clean Ru(0001), surface Ru atom (bonded to H and 9 Ru, and to As of the adsorbate; 0.1 Å above the adsorbate-free surface's top heavy atom; one of 3 alike) beside reacted AsH3 (split into As (on Ru) and 3 × H (on Ru)), coverage 0.99 per nm²
functional: r2SCAN ΔSCF on r2SCAN+rVV10 geometries
remark: its lab check passed, but had no case like this; other products may be lower
core-level Ru 3d5/2 binding energy (from the Fermi level, calibrated to one measured line): 279.72 eV
core-level Ru 3d5/2 binding-energy shift (relative to the substrate's own line): -0.28 eV
initial-state part of the Ru 3d5/2 shift (relative to the substrate's own line): -0.26 eV
final-state (screening) part of the Ru 3d5/2 shift (relative to the substrate's own line): -0.02 eV